Computed values

Q: What does optB88-vdW give for TiCuZnCd (Pmmm, #47) (same cell size and shape as TiCuZnAl)?
A: The density of states within about 0.2 eV of the Fermi level is 1.097 states/eV per atom and the mean Fermi velocity is 2.947 10⁵ m/s.